Within HSE06-D3(BJ)//r2SCAN+rVV10, the etch step (*Ge)2(*GeBr)GeBr + HF(g) → (*Ge)2GeBrF + *GeHBr (HF breaking the Ge-Ge dimer bond) on Ge(100)-(2×1), with one Br on each dimer atom (1.28 nm² cell) (remark: its k-points omit Γ, so the gap may be too wide) is found to have a calculated HOMO–LUMO gap of the thin slab before the step, including surface states of 1.64 eV, a highest occupied level of the slab relative to the vacuum level before reaction of -6.29 eV, a vacuum-aligned LUMO level of the starting slab of -4.66 eV, a calculated energy gap Eg of the thin slab with its surface states at the transition state of 1.65 eV and a calculated bandgap of the thin slab with surface states in the adsorbed-product configuration of 1.65 eV.
Within r2SCAN + one-dimensional multiphonon theory with HSE06 coupling, the point defect Tc_{Ti} in rutile titanium dioxide (overall spin moment 0 μB when the defect charge is +3, 1 μB when it is +2) (remark: depends on the cell's size; other routes probably dominate; such values missed their lab check badly, and real capture can be far faster) is found to have a direct non-radiative multiphonon capture cross-section for electrons at 300 K, defect initially in charge state +3 of 8.5e-18 cm².
Within RPBE, TiSi2 (Strukturbericht C54), (113) twin boundary, Co on Ti site (0.72 nm² of boundary area per solute atom, cell axes in order of increasing length a, b, c) (remark: not checked against measurements) is found to have a ΔE_seg for the lowest-energy segregation site, bulk TiSi2 substitutional reference (negative = attractive) of -1.60 eV.
Mn replacing Ni at the coincidence-site interface joining the (110) face of NiAl to a graphene bilayer (one solute per 1.04 nm² of interface, 9:20 surface-cell match, rotation angle 30°, graphene under 0.8% and -1.2% in-plane strain) was studied in r2SCAN+rVV10 (remark: the same calculation in r2SCAN missed its lab check; an idealized interface, with no sites tried inside the graphene), where its Rice-Wang ΔW_sep per solute, solute retained on the cleaved NiAl surface (< 0 embrittling) equals 0.01 eV and its W_sep(segregated) − W_sep(clean) per unit area, solute on the NiAl fracture surface equals 0.00 J/m2.
Within r2SCAN+rVV10, the band of the P-H stretch of PH2 bonded to Ge (2 modes per cell) at the reacting site after the step PH3(g) → PH2* + H* (at two bonded surface atoms (bare Ge and bare Ge)) on otherwise H-saturated Si(110) surface (slab model with a cell area of 1.3 nm²) (remark: the product may have lower forms) is found to have a lowest harmonic frequency in the band of 2377 1/cm and a highest harmonic normal-mode frequency within the band of 2408 1/cm.
The reaction Sc-O + HF → Sc-F + H-O of one molecule with one Sc-O bond in amorphous Sc2O3 (at one 2.04 Å bond picked as typical, with the attacked Sc bonded to 5 O, and the leaving O to 4 Sc at angles of 88°, 89° and 134° to the bond, in the product) was studied in r2SCAN+rVV10 (remark: a learned potential made the glass; other bonds change too; the molecule falls apart with no barrier; the attacked bond doesn't fully break), where its partial charge of the attacked scandium from Bader analysis equals 2.04 e, its partial charge (Bader) on the leaving O equals -1.39 e, its q_Bader(F of the molecule) equals -0.82 e and its atoms-in-molecules (AIM) net charge of the transferred hydrogen equals 0.65 e.
Within r2SCAN, F-43m ZnSe with [P_Se] = 1.4×10²¹ cm⁻³ (6.25% of Se sites) (regular array of uncharged dopant atoms, r2SCAN-optimized cell of the undoped host, site point group -43m) (remark: not checked against measurements) is found to have a mean nearest-neighbour distance of phosphorus of 2.310 Å, a P displacement from the substitutional site of 0.00 Å and an avg. NN bond length of the replaced host atom (undoped) of 2.454 Å.
Sn-substituted AlN (P63mc, Al-site dopant fraction 6.25%, dopant concentration 3.0×10²¹ cm⁻³) (periodically repeated neutral dopants, lattice constants fixed at the undoped r2SCAN values, no SOC) was studied in r2SCAN (remark: not checked against measurements; its carriers are neither clearly free nor bound), where its mean energy of the minority-spin Sn p level in the conduction band (above the valence band edge) equals 5.77 eV, its bottom of the minority-spin Sn p level in the conduction band (above the valence band edge) equals 5.33 eV, its top of the minority-spin Sn p level in the conduction band (above the valence band edge) equals 6.45 eV, its filling of the minority-spin Sn p level in the conduction band equals 0.0 % and its share on Sn of the minority-spin Sn p level in the conduction band equals 29 %.
Within HSE06 on r2SCAN geometries, a Ga atom (bonded to 6 O; 3.76 Å from the defect) at an O vacancy (charge +2; the missing O was bonded to 2 Ga and 2 Zn; nearest metals Ga at 2.2 Å, Zn at 2.4 Å, Ga at 2.4 Å, Zn at 2.7 Å and Zn at 2.8 Å) in amorphous oxide of Ga and Zn in the atomic ratio 2:1 (remark: such values missed their lab check; a learned potential made the glass) is found to have a ⁷¹Ga C_Q of 13.3 MHz.
Within r2SCAN ΔSCF on r2SCAN+rVV10 geometries, an F atom (in C4F4; bonded to C; F-C 1.30 Å) of reacted hexafluorobutadiene (split into C4F4 (on O and Zr) and 2 × F (on Zr)) on bare monoclinic ZrO2(-111) (coverage 0.75 per nm²) (remark: not checked against measurements; other products may be lower) is found to have a core-level F 1s binding-energy shift relative to F bonded to C in gaseous C4F6, F-C 1.31 Å of -1.46 eV, an initial-state part of the F 1s shift (relative to F bonded to C in gaseous C4F6, F-C 1.31 Å) of 0.15 eV and a final-state (screening) part of the F 1s shift (relative to F bonded to C in gaseous C4F6, F-C 1.31 Å) of -1.61 eV.
An O atom (bonded to 1 In and 2 Zn; 2.68 Å from the defect) at interstitial H (charge -1; as H on metal; nearest metals Zn at 1.8 Å, In at 2.0 Å, Zn at 2.6 Å, Ga at 2.8 Å and Ga at 2.9 Å) in a-InGaZnO (In:Ga:Zn = 1:3:2) was studied in HSE06 on r2SCAN geometries (remark: such values missed their lab check; a learned potential made the glass; usually not the lowest form at this charge), where its ¹⁷O NMR quadrupolar coupling parameter C_Q equals -4.24 MHz.
Within r2SCAN+rVV10, an N atom (bonded to 2 C and Si, and to Hf of the surface) of intact adsorbed SiH3(NEt2) on amorphous HfO2 with 6.7 OH groups/nm² (areal coverage of 0.84 per square nanometer) (remark: one small patch, and a learned potential made the glass) is found to have a nitrogen–carbon bond length of 1.49 Å, a nitrogen–silicon bond length of 1.78 Å, a N–Hf bond length to the surface of 2.68 Å and a vertical position with respect to the top non-H surface atom prior to adsorption of -0.8 Å.
Within HSE06 on r2SCAN geometries, the recoil ejection of N from the surface of freestanding monolayer h-BN (PKA: outermost N, 3 N-B bonds to the surface, polar angle 50° from the outward normal, random unblocked azimuth, 4.06 nm² cell, 0 K) (remark: not checked against measurements) is found to have an energy to remove a neutral N atom to infinity without relaxation of 13.44 eV.
Within LAK on r2SCAN geometries, a Zn atom (bonded to 5 O; to 4 O without the defect; 3.15 Å from the defect) at an O vacancy (charge +2; the missing O was bonded to 1 In and 3 Zn; nearest metals Zn at 2.0 Å, Zn at 2.1 Å, Zn at 2.5 Å, In at 2.8 Å and In at 2.9 Å) in amorphous In-Zn oxide (In:Zn = 1:2) (remark: such values missed their lab check; a learned potential made the glass; includes a lasting rearrangement of the glass) is found to have a zinc-67 quadrupolar coupling C_Q of 14.9 MHz.
the gas-phase abstraction WH2Cp2 + F → WHCp2 + HF was studied in ωB97M-V//ωB97X-D3(BJ), where its transmission coefficient κ (Eckart tunneling, highest TS, 100 °C) equals 1, its transmission coefficient κ (Eckart tunneling, highest TS, 200 °C) equals 1, its transmission coefficient κ (Eckart tunneling, highest TS, 300 °C) equals 1 and its transmission coefficient κ (Eckart tunneling, highest TS, 400 °C) equals 1.
Within RPBE//rev-vdW-DF2, the reaction AlCl3* → AlCl2* + Cl* on Al-terminated RuAl(100) precovered with 1.9 dmbd per nm² (1.61 nm² cell, dmbd: 2,3-dimethylbutadiene) (remark: the saddle has no imaginary mode on a rigid slab; the layer rearranges into a higher form than its reference, and a lower one may exist) is found to have a forward activation barrier from the adsorbed reactant of 1.18 eV and a transition-state level on the energy profile, with the gas-phase reactant as zero of 0.04 eV.
A C atom (bonded to 3 H and C; C-C 1.53 Å; one of 3 alike) of intact adsorbed SiH3(NiPr2) on clean GaN(10-10) surface (areal coverage of 1.01 per square nanometer) was studied in r2SCAN on r2SCAN+rVV10 geometries (remark: at best metastable, as a reacted form is lower), where its ground-state Bader charge of C equals -0.03 e, its Q_Bader of C (final state, incl. core-hole charge) equals -1.13 e, its core-hole-induced increase in the adsorbate's Bader electron count (overestimates CT) equals 0.15 and its highest minus lowest initial-state C 1s core-level shift (CLS) among like atoms equals 0.13 eV.
The reaction O-V(NEtMe)3* → O-VH(NEtMe)2* + MeN=CHMe (β-hydride elimination; following O-H* + V(NEtMe)4 → O-V(NEtMe)3* + HNEtMe; the grafted V is bonded to one O of the surface) on α-cristobalite SiO2(101) with 4.9 single Si-OH groups per nm² (1.63 nm² simulation cell) was studied in HSE06-D3(BJ)//r2SCAN+rVV10 (remark: not checked against measurements), where its reaction energy including product desorption equals 2.24 eV, its reaction energy, final state = products on the surface before desorption equals 1.36 eV and its desorption energy of the gaseous product equals 0.88 eV.
Within DD-r2SCAN, the B_{C}–Be_{C} center in carbon in Fd-3m (lowest-energy configuration for each charge state) is found to have an algebraically smallest eigenvalue of Pij, the elastic dipole tensor, in the 0 charge state (positive if the crystal expands) of 8.1 eV, an intermediate eigenvalue of the elastic dipole tensor in charge state 0 (positive for lattice expansion) of 18.9 eV and a largest principal value of the elastic dipole tensor in charge state 0 (positive for lattice expansion) of 27.0 eV.
an extra Ga atom in amorphous Ta2O5 (mean over cells' lowest sites) was studied in HSE06 on r2SCAN geometries (remark: not checked against measurements; a learned potential made the glass; a charge between them is left out, as it didn't stay on the guest), where its (3+/+) charge transition level above the VBM equals 3.62 eV.
Within transition-state theory on PBEsol with r2SCAN+rVV10's prefactor, a Mg adatom on Al(100) (remark: the same calculation in r2SCAN+rVV10 missed its lab check on barriers) is found to have an adatom hop rate per path along the easy diffusion direction at 25 °C of 240000 s⁻¹, an adatom hop rate per path along the easy diffusion direction at 100 °C of 7.7e+06 s⁻¹, an adatom hop rate per path along the easy diffusion direction at 250 °C of 4.1e+08 s⁻¹ and an adatom hop rate per path along the easy diffusion direction at 400 °C of 3.7e+09 s⁻¹.
Sr on Be's site in wurtzite BeO in P63mc was studied in DD-RSH-CAM (remark: the carriers may be the host's own; the host's gap may be too wide), where its (+/0) charge transition level above the VBM equals 2.02 eV, its (+/0) charge transition level below the CBM equals 9.65 eV, its (0/2-) charge transition level above the VBM equals 10.37 eV and its (0/2-) charge transition level below the CBM equals 1.29 eV.
The band of the symmetric Mo-O stretch of O bonded to Mo and Y (one mode per cell) at the reacting site after the step O-H* + MoO2Cl2 → O-MoO2Cl* + HCl on hydroxylated bixbyite Y2O3(111), with 3.1 bridging OH per nm² (1.9 nm² cell) was studied in r2SCAN+rVV10 (remark: such values missed their lab check in r2SCAN+rVV10; the product may have lower forms), where its ν̃_harm equals 972 1/cm and its harmonic wavenumber after deuteration (H → D) equals 972 1/cm.
Within HSE06-D3(BJ) on r2SCAN+rVV10 geometries, a bilayer of GaSe-type In2SSe (S-In-In-Se from the bottom) on InSe in AbbA CbbC stacking (stacking written from the bottom layer up, anion sites capitalized, lattice mismatch fully accommodated by strain) (remark: not checked against measurements) is found to have an electrostatic potential difference (vacuum above minus vacuum below) of 156.6 mV.
Within rev-vdW-DF2, NO* on Rh(111) at an acac precoverage of 1.9 nm⁻² (1.57 nm² cell, acac: acetylacetonate) (remark: this method missed its lab check on clean surfaces) is found to have an adsorption energy ΔE_ads (exothermic negative) of -2.75 eV.
Within PBEsol, Ir self-diffusion along the coincidence interface of Ir(111) with bcc Ta(110) (6:5 interface supercell, azimuthal rotation 19.5°, misfit strain of 0.8% and -1.3% taken up by Ta) (remark: the same calculation in r2SCAN missed its lab check; an idealized interface; metastable, as the host can rebuild around the defect; the defect probably lies lower away from the interface; may depend on the cell's width) is found to have an Ir SIA migration energy along [-101] of 4.42 eV and an Ir SIA migration energy along [1-21] of 4.42 eV.
The band of the Hf-Cl stretch of Cl bonded to Hf (2 modes per cell) at the reacting site after the step O-H* + HfCl4 → O-HfCl3* + HCl on AlN(10-10), with one OH on each top Al and one H on each top N (0.9 nm² cell) was studied in PBEsol (remark: the product may have lower forms; less sure, as it couples to atoms that were held), where its mean harmonic wavenumber weighted by IR intensity equals 333 1/cm.
Within HSE06, the Al_{Si}–C_{Si} center in β-silicon nitride in P63/m (overall spin moment 0 μB when the defect charge is -1, 1 μB when it is -2) (remark: the pair isn't bound at some charges) is found to have an offset ΔQ of the potential energy curve minima for charge states -1 and -2 of 3.47 amu^½ Å and a maximum ionic displacement between the -1 and -2 charge states of 0.51 Å.
Within LAK with a full core hole on r2SCAN geometries, an O atom (neighbours Ga at 1.80 Å (which has 4 O), Ga at 1.85 Å (4 O), In at 2.24 Å (6 O); 1.92 Å from the defect) at an O vacancy (charge +2; the missing O was bonded to 3 Ga; nearest metals Ga at 2.2 Å, Ga at 2.5 Å, Ga at 2.6 Å, Ga at 2.8 Å and Ga at 3.1 Å) in amorphous oxide of In and Ga in the atomic ratio 2:1 (broadening of 1 eV, energy axis shifted so the ZnO peak matches experiment) (remark: such values missed their lab check; a learned potential made the glass; the structure isn't a minimum in HSE06) is found to have a leading-edge position of the O K-edge XAS at σ_abs = 0.25 Mb of 532.18 eV, a center of mass of the O K-edge XAS spectrum between 528 and 548 eV of 538.87 eV, a 1st peak energy in O K-XANES (of 4 peaks) of 533.8 eV, an O K-edge photoabsorption peak location (no. 2 of 4) of 538.1 eV, an energy of the 3rd of 4 absorption maxima at the oxygen K edge of 544.1 eV and an energy of the 4th of 4 peaks in the oxygen K-edge X-ray absorption spectrum of 546.4 eV.
Within r2SCAN+rVV10//rev-vdW-DF2, the conversion of surface-bound HCHO to surface-bound HCO and one H adatom on Ru(0001) with acac preadsorbed at an areal density of 2.5 nm⁻² (1.59 nm² cell, acac: acetylacetonate) (remark: the same calculation in rev-vdW-DF2 missed its lab check on clean surfaces' barriers) is found to have a forward activation barrier from the adsorbed reactant of 0.47 eV.
Within rev-vdW-DF2//r2SCAN+rVV10, the reaction Hf* + 4 F* + 3 CH4(g) → Hf vacancy + HfF(CH3)3(g) + 3 HF(g) at a top Hf atom (originally bonded to 6 F) on HfF4(-111) (1.78 nm² cell) (remark: r2SCAN+rVV10 missed its lab check on which materials etch) is found to have an overall ΔE per removed atom of 9.40 eV.
H3PO4-induced splitting of InF2(H2O)-NHIn(OH)2(H2O) (InN model cluster) at its In–N bond under aqueous conditions (with 3 extra explicit water molecules and 1 M etchant, route where the new group first attaches to the metal) was studied in LC-ωPBE-D3(BJ)/SMD//B3LYP-D4 (remark: this method missed its lab check; includes the metal's uptake of water; the metal may hold too few waters; forms with a further bridge, which can be much lower, were left out), where its ΔG(separated reactants → reactant complex) at 25 °C equals -85.2 kJ mol⁻¹, its Gibbs free energy of the first transition state (In-O bond formation) relative to the separated reactants at 25 °C equals -69.1 kJ mol⁻¹, its G_rel of the intermediate after coordination of a new non-water ligand to the metal and before bond cleavage (25 °C, reference: separated reactants) equals -97.9 kJ mol⁻¹, its ΔG(separated reactants → TS2) for In–N bond cleavage with transfer of hydrogen at 25 °C equals -16.6 kJ mol⁻¹ and its G(product complex) − G(separated reactants) at 25 °C equals -120.4 kJ mol⁻¹.